Computed values

fluorinated monoclinic HfO2(-111), with 18.3 F per nm², surface Hf atom (bonded to 3 O and 4 F, and to O of the adsorbate; 2.1 Å below the adsorbate-free surface's top heavy atom) beside intact adsorbed acetic acid, coverage 0.76 per nm²
functional: r²SCAN ΔSCF on r²SCAN+rVV10 geometries
remark: its lab check passed, but had no case like this; the surface is metastable, as it has a lower form; a bond of the surface opens; less sure for a transition metal in a compound
core-level Hf 4f7/2 binding-energy shift (relative to the substrate's own line): 1.05 eV
initial-state part of the Hf 4f7/2 shift (relative to the substrate's own line): 0.80 eV
final-state (screening) part of the Hf 4f7/2 shift (relative to the substrate's own line): 0.25 eV

amorphous InGaZnO4 surface at a coverage of 6.9 OH per nm², Hf atom (bonded to 3 N and 5 C, and to O of the surface) of intact adsorbed HfCp(NMe2)3, coverage 0.86 per nm²
functional: HSE06 ΔSCF on r²SCAN+rVV10 geometries
remark: not checked against measurements; one small patch, and a learned potential made the glass; the surface is metastable, as it has a lower form; less sure for a transition metal in a compound
core-level Hf 4f7/2 binding-energy shift (relative to Hf bonded to 3 N and 5 C in gaseous HfCp(NMe2)3): 0.46 eV